Simulation summary

We ran DFT-r2SCAN on zinc blende Al0.75Sc0.25N:As with As on 2.08% of anion sites (stress-free, one quasi-random Al36Sc12N47As cell) (remark: not checked against measurements) and found that its total energy difference with respect to the wurtzite phase is 99.8 meV per formula unit.
We ran DFT-PBEsol on layered hexagonal (held flat) AlN with Be on 25% of the cation sites and Ge on 25% of the cation sites (stress-free, one quasi-random Al24Be12Ge12N48 cell) (remark: not checked against measurements) and found that its total energy difference with respect to the wurtzite phase is 342.0 meV per formula unit.